First-principles data

| formula | symmetry | case | method | remark | result |
|---|---|---|---|---|---|
| Zr2TaS6 | C2/m | sheet, 1 layer | r²SCAN | doubtful | work function 5.31 eV |
| Mg2PdAu6(010) surface | C2/m, no. 12 | 5.9 Å slab | rev-vdW-DF2 | doubtful: it includes the strain energy of another functional's geometry | surface energy σ 1.38 J/m2 |